First-principles data

When ordered PbSe0.25S0.75 (Cmmm, no. 65) is calculated with r2SCAN, the bulk modulus is 56 GPa.

We ran rigid-ion Morse (force field) on ordered Mg2Si0.5Ge0.5O4 (P3m1, no. 156) and found that its bulk modulus is 110 GPa.

We ran PBEsol on Ba3SrCa2 (P4/mmm) and found that its bulk modulus is 12 GPa.

When Cs2HgTe2 (Ibam, no. 72) is calculated with MACE-MPA-0+D3(BJ) (machine-learned potential), the bulk modulus is 17 GPa.